compound; symmetry; case; method; remark; density of electronic states g(E) within roughly 0.2 eV on either side of the Fermi level [states/eV per atom]
rhombohedral elemental antimony; R3̄m; +4.5% shear strain between [0001] and [1-100]; DFT (PBEsol); doubtful: the k-mesh, or the interpolation on it, may be too coarse; 0.112